First-principles data

crystal	symmetry	theory	atomic volume [Å3/atom]
C₁₅H₁₉N	P1̄, triclinic	r2SCAN+rVV10	8
Ba3Ga2Si4	C2/m	r2SCAN meta-GGA	26
Sc5Mg2RhPt2	P4/mbm	r2SCAN meta-GGA	21
Y4GeAsSe2	P2/m	r2SCAN meta-GGA	25